Calculated properties

- CsNa<sub>2</sub>SbO<sub>4</sub> [I-42m]: r2SCAN+D3(BJ) volume 18 Å³/atom
- Cs<sub>2</sub>POF<sub>5</sub> [I4mm]: DFT (r2SCAN) static dielectric constant 5
- MnRu<sub>3</sub>Ga<sub>2</sub> [P-3m1]: DFT (PBEsol) calculated band gap 0.0 eV
- In2Ga2P3Sb [Amm2]: PET-MAD-S 1.6 (machine-learned potential) formation energy -0.3 eV/atom
- La<sub>2</sub>CrCoO<sub>6</sub> [R-3]: hybrid DFT (HSE06) formation energy -2.8 eV/atom
- FeB-type TiSi, sheared by +1.12% between the [100] and [010] axes: CHGNet 0.3.0 (machine-learned potential) lowest optical phonon at the zone centre (negative if imaginary) 121.2 cm⁻¹
- MoRu<sub>2</sub>Ni [P4/mmm]: HSE03 volume 13 Å³/atom
- CaMg<sub>3</sub>C<sub>8</sub> [Immm]: PET-OMAD-S (machine-learned potential) formation energy 0.4 eV/atom